DFT results

yttrium titanium germanide (YTiGe) (space group P4/nmm, No. 129), on the lattice of YZrGe by GGA-PBEsol => lowest optical-branch frequency at the BZ center (negative for an imaginary mode) 101.6 cm-1
Ga (space group R-3m), at 3 GPa by HSE => lowest optical-branch frequency at the BZ center (negative for an imaginary mode) 33.12 cm-1
Pb3SeTe2 (space group Immm, No. 71), on the lattice of Ba3SeTe2 by rev-vdW-DF2 => lowest optical-branch frequency at the BZ center (negative for an imaginary mode) -73.60 cm-1
iron germanide (FeGe2) (space group I4/mcm, No. 140), +2.4% biaxial strain in the (110) plane by GGA-PBEsol => lowest optical-branch frequency at the BZ center (negative for an imaginary mode) 125.4 cm-1
Pt2Te (space group P63/mmc) by GGA-PBEsol => lowest optical-branch frequency at the BZ center (negative for an imaginary mode) 57.66 cm-1
Au5Cu intermetallic (space group P4/mmm, No. 123) by GGA-PBEsol => lowest optical-branch frequency at the BZ center (negative for an imaginary mode) 39.28 cm-1
RbTl2NbSe4 (space group I-42m) by r²SCAN => lowest optical-branch frequency at the BZ center (negative for an imaginary mode) 25.81 cm-1, one-third of the trace of the high-frequency dielectric tensor 5.949, directionally averaged long-wavelength refractive index 2.439, signed birefringence (nε − nω) -0.373
ZrTiGe2O8 (space group Immm), at 10 GPa by r²SCAN => lowest optical-branch frequency at the BZ center (negative for an imaginary mode) 24.50 cm-1
As4Ga5N (space group I-4m2, No. 119) by GGA-PBEsol => lowest optical-branch frequency at the BZ center (negative for an imaginary mode) 56.38 cm-1
ZrCu4Sn intermetallic (space group F-43m, No. 216) by MACE-MPA-0 (machine-learned potential) => lowest optical-branch frequency at the BZ center (negative for an imaginary mode) 70.68 cm-1
SrRhGa3 intermetallic (space group I4mm, No. 107) by HSE => lowest optical-branch frequency at the BZ center (negative for an imaginary mode) 83.37 cm-1
Ge3Si5 (space group R3m), +1.6% uniaxial strain along [0001], other dimensions held by HSE => lowest optical-branch frequency at the BZ center (negative for an imaginary mode) 65.70 cm-1
c-N4Zr3 (space group I-43d, No. 220), +1% biaxial strain in the (110) plane by PET-OMat-S (machine-learned potential) => lowest optical-branch frequency at the BZ center (negative for an imaginary mode) 113.9 cm-1
Hf5Cd (space group P4/mmm), -1% uniaxial strain along [100] by r²SCAN => lowest optical-branch frequency at the BZ center (negative for an imaginary mode) 53.27 cm-1
Pd7Cu intermetallic (space group Fm-3m, No. 225) by r²SCAN => lowest optical-branch frequency at the BZ center (negative for an imaginary mode) 92.32 cm-1
Mn3ZnC (space group Pm-3m) by HSE => lowest optical-branch frequency at the BZ center (negative for an imaginary mode) 141.3 cm-1